[HSE06] In7P2Sb5 (P1, No. 1), Ge at the Sb position (site 5 of 5), 1 in 10: calculated ε(lowest unoccupied) − ε(highest occupied) = 0.000 eV